Computed values

compound, case, method, Ge-Cl Wiberg bond order (bond to the leaving group), intrinsic atomic orbital charge on the central Ge [e], intrinsic atomic orbital charge on the leaving Cl [e]
second transition state in the aqueous cleavage of the Ge-Cl bond of Ge(OH)3-Cl by water, "3 further explicit waters, in pure water, associative path; at this point: H transfer", ωB97M-V/SMD//B3LYP-D4, 0.56, 1.63, -0.54